DFT-HSE06 gives Br substituting for Cl in KO2Cl (Cmcm) (1 in 8) a calculated maximum gap around the Fermi energy of 3.747 eV and a calculated energy of the lowest unoccupied state relative to the highest occupied state of 3.747 eV.